{"formula": "AlGa5N6", "sg": "P-6m2", "xc": "PBE+D3(BJ)", "mass density [g/cm3]": 4.143, "nearest-neighbor distance averaged over all atoms [angstrom]": 1.840, "lattice parameter along the a axis [angstrom]": 3.187, "mean distance d_avg of the 3 nearest atoms from the Ga site [angstrom]": 1.840}